At the PBEsol level, rhombohedral SrPH [R3m, No. 160] (remark: without LO-TO splitting) shows a maximum zone-center phonon frequency (no LO-TO splitting) of 2095 1/cm. At the r2SCAN+D3(BJ) level, trigonal HfMoS3Te [P3m1, No. 156] (at 1 GPa) (remark: without LO-TO splitting) shows a maximum zone-center phonon frequency (no LO-TO splitting) of 439 1/cm. According to PET-OMAD-S (machine-learned potential), SrAgIn [Imm2] (-1.5% biaxial strain in the (001) plane) (remark: without LO-TO splitting) has a maximum zone-center phonon frequency (no LO-TO splitting) of 141 1/cm. According to AM05, NaLiBe2Bi2 [P-3m1] (remark: without LO-TO splitting) has a maximum zone-center phonon frequency (no LO-TO splitting) of 437 1/cm.